First-principles data

Heusler Ni2MnSn(221) surface (Fm-3m, cubic)
functional: r2SCAN
surface energy: 1.53 J/m2

LiCa3AlAs2S2 (P2/m, monoclinic)
functional: r2SCAN+rVV10
net moment: 0.00 μB/atom